First-principles data

hybrid DFT (HSE06) gives phosphorus replacing carbon complexed with interstitial carbon (P_C–C_i) in 4H-SiC (at the h site of C, total magnetic moment 0 μ_B for q = +3 and 1 μ_B for q = +2, metastable configuration for q = +2) (remark: it has rearranged away from the named sites; the pair isn't bound at some charges; such values missed their lab check) a spectral width of the emission at T = 0 K (e⁻ capture, initial q = +3) of 0.36 eV and a photoluminescence linewidth at 0 K for recombination of a valence-band hole with the defect in charge state +2 of 0.52 eV.
DD-r2SCAN gives copper replacing tin (CuSn) in rutile SnO2 (M_tot = 2 μ_B at q = -1, M_tot = 1 μ_B at q = -2) (remark: such values missed their lab check) a photoluminescence linewidth at 0 K for recombination of a valence-band hole with the defect in charge state -2 of 0.53 eV.
DFT (r2SCAN) predicts that carbon replacing silicon (CSi) in beta-Si3N4 (M_tot = 1 μ_B at q = -1, M_tot = 0 μ_B at q = -2) (remark: one charge is never the lowest (negative U); such values missed their lab check) has a photoluminescence linewidth at 0 K for recombination of a valence-band hole with the defect in charge state -2 of 0.80 eV.
HISS predicts that Sc on Hf's site in HfO2 in Pca21 (net spin 2 μB at charge +1 and 1 μB at charge 0) (remark: the same atoms are lower as another defect; such values missed their lab check) has a spectral width of the emission at T = 0 K (e⁻ capture, initial q = +1) of 0.55 eV.
DD-r2SCAN gives platinum replacing aluminum (PtAl) in wurtzite AlN in P6_3mc (M_tot = 3 μ_B at q = 0, M_tot = 2 μ_B at q = -1) (remark: such values missed their lab check) a spectral width of the emission at T = 0 K (e⁻ capture, initial q = 0) of 0.44 eV and a photoluminescence linewidth at 0 K for recombination of a valence-band hole with the defect in charge state -1 of 0.44 eV.
DD-r2SCAN predicts that selenium replacing oxygen (SeO) in monoclinic ZrO2 (3-coordinate O site, mean O–Zr bond length 2.09 Å, spin-only moments 0 μB (charge +2) and 1 μB (charge +1), charge +2 in a higher-lying local minimum) (remark: it has rearranged away from the named sites; one charge is never the lowest (negative U); the host also self-traps holes; such values missed their lab check) has a photoluminescence linewidth at 0 K for recombination of a valence-band hole with the defect in charge state +1 of 0.52 eV.
HISS predicts that copper replacing zinc complexed with a missing oxygen atom (CuZn–VO) in wurtzite ZnO in P6_3mc (M_tot = 1 μ_B at q = +2, M_tot = 0 μ_B at q = +1) (remark: such values missed their lab check) has a photoluminescence linewidth at 0 K for recombination of a valence-band hole with the defect in charge state +1 of 0.47 eV.
HISS predicts that nickel replacing germanium (NiGe) in rutile GeO2 (M_tot = 1 μ_B at q = -1, M_tot = 2 μ_B at q = -2) (remark: such values missed their lab check) has a spectral width of the emission at T = 0 K (e⁻ capture, initial q = -1) of 0.73 eV and a photoluminescence linewidth at 0 K for recombination of a valence-band hole with the defect in charge state -2 of 0.67 eV.
hybrid DFT (HSE06) gives copper replacing gallium (CuGa) in zinc-blende GaAs (M_tot = 1 μ_B at q = -1, M_tot = 0 μ_B at q = -2) (remark: such values missed their lab check) a spectral width of the emission at T = 0 K (e⁻ capture, initial q = -1) of 0.10 eV and a photoluminescence linewidth at 0 K for recombination of a valence-band hole with the defect in charge state -2 of 0.09 eV.
HISS gives substitutional titanium (TiC) in cubic diamond (C) (M_tot = 0 μ_B at q = 0, M_tot = 1 μ_B at q = -1) (remark: such values missed their lab check) a spectral width of the emission at T = 0 K (e⁻ capture, initial q = 0) of 0.23 eV.
HISS gives Mn on Ga's site next to Sn on Ga's site in wurtzite GaN in P63mc (net spin 4 μB at charge +1 and 5 μB at charge 0) (remark: such values missed their lab check) a spectral width of the emission at T = 0 K (e⁻ capture, initial q = +1) of 0.54 eV and a photoluminescence linewidth at 0 K for recombination of a valence-band hole with the defect in charge state 0 of 0.44 eV.
DD-r2SCAN gives Ni on B's site in BN in F-43m (net spin 2 μB at charge +1 and 3 μB at charge 0) (remark: such values missed their lab check) a spectral width of the emission at T = 0 K (e⁻ capture, initial q = +1) of 0.50 eV.
DD-r2SCAN gives Pt on Ga's site in zinc-blende GaP in F-43m (net spin 0 μB at charge -1 and 1 μB at charge -2) (remark: the spin is unsure; a lower electronic state was found; such values missed their lab check) a spectral width of the emission at T = 0 K (e⁻ capture, initial q = -1) of 0.13 eV.
hybrid DFT (HSE06) gives Sc on Hf's site next to a vacancy of O in HfZrO4 in Pc (on the O site with 2 Hf + 2 Zr neighbours at a mean 2.19 Å, net spin 1 μB at charge 0 and 0 μB at charge -1, in a metastable form at charge 0) (remark: the host also self-traps holes; such values missed their lab check) a photoluminescence linewidth at 0 K for recombination of a valence-band hole with the defect in charge state -1 of 0.49 eV.
DD-r2SCAN predicts that bismuth replacing gallium (BiGa) in monoclinic Ga2O3 (gallium site having 6 oxygen neighbours, mean distance 2.00 Å, excess of spin-up over spin-down worth 0 μB at charge +2 and 1 μB at charge +1) (remark: such values missed their lab check) has a spectral width of the emission at T = 0 K (e⁻ capture, initial q = +2) of 0.62 eV.
DD-r2SCAN gives lithium replacing beryllium (LiBe) in wurtzite BeO (M_tot = 1 μ_B at q = 0, M_tot = 0 μ_B at q = -1) (remark: such values missed their lab check) a spectral width of the emission at T = 0 K (e⁻ capture, initial q = 0) of 0.98 eV.